Calculated properties

second intermediate of aqueous Cd-Se bond oxidation by Br<sub>2</sub> in the CdSe cluster model Cd(OH)(H<sub>2</sub>O)<sub>2</sub>-SeH, 3 further explicit waters, etchant at 1 mol/L, multistep oxidation; at this point: with the bond whole and no new group other than water on the metal after the oxidant has split by B3LYP-D4/C-PCM => distance between the central Cd and the leaving Se 2.948 angstrom